DFT results

Task: estimate the HISS result for an O vacancy with added NH near the interface of amorphous SiO2 on amorphous InGaZnO4 (model 2) (6.6 Å into the amorphous InGaZnO4 from interface 1) (remark: one site in one model; a nearby site is lower; a lower state of another sort isn't counted; a lower structure may be missing; the passivant doesn't stay bonded at the defect; not checked against measurements).
Answer: binding energy of NH at the defect relative to a free NH radical (positive if bound), same charge +2 before and after 2.49 eV, NH binding energy Eb (free-radical reference, EF at the a-InGaZnO₄ VBM, positive = bound) 2.49 eV and binding energy EB w.r.t. an isolated NH radical (EF = (EC + EV)/2 in a-InGaZnO₄, positive means bound) 3.81 eV

Task: estimate the DFT-r2SCAN result for an O vacancy with added NH near the interface of amorphous Al₂O₃ on amorphous InGaZnO₄ (at a depth of 1.5 Å in amorphous InGaZnO₄ from interface 1) (remark: one site in one model; a nearby site is lower; a lower state of another sort isn't counted; a lower structure may be missing; not checked against measurements).
Answer: binding energy of NH at the defect relative to a free NH radical (positive if bound), same charge +2 before and after 3.13 eV, binding energy EB w.r.t. an isolated NH radical (EF = (EC + EV)/2 in a-InGaZnO₄, positive means bound) 3.13 eV and binding energy with respect to the gas-phase NH radical (positive when bound) for EF at the conduction band edge of amorphous InGaZnO₄ 4.20 eV

Task: estimate the HISS result for an O vacancy with added NH near the interface of amorphous HfO₂ on amorphous In₂O₃ (at a depth of 5.4 Å in amorphous HfO₂ from interface 1) (remark: one site in one model; a nearby site is lower; a lower state of another sort isn't counted; a lower structure may be missing; not checked against measurements).
Answer: binding energy with respect to the gas-phase NH radical (positive when bound) for EF at the conduction band edge of amorphous In₂O₃ 4.88 eV